Formula, Symmetry, Case, Functional, Result, experimental value
KAuS2, P4/mbm, -, an optimally tuned hybrid with spin-orbit coupling, calculated band gap 2.5 eV, -
hexagonal CeBaN2, P6_3/mmc, -, r2SCAN, volume 18 Å³/atom, -
trigonal Zn2AgSr2P3, P-3m1, -, r2SCAN, volume 22 Å³/atom, -
hexagonal InCa3, P6_3/mmc, -, r2SCAN, formation energy -0.4 eV/atom, -
chalcopyrite InLiSe2, I-42d, -, HSE06, magnetic moment 0.0 μB/atom, -
hexagonal AgYbSb, P6_3mc, -, r2SCAN, calculated band gap 0.0 eV, -
BiCrO3, Pnma, transition: Néel, r2SCAN fit to orders, mean-field Néel temperature by the fit to orders 155 K; Curie-Weiss temperature by the fit to orders -159 K; magnon bandwidth by the fit to orders 29 meV; magnon speed by the fit to orders 10.1 km/s, "BiCrO3 (C2/c): Curie-Weiss temperature = -351 K (fit 250-400 K, Curie-Weiss fit)"
rhombohedral Nb3Mn2Li3O12, R3, -, r2SCAN, formation energy -2.6 eV/atom, -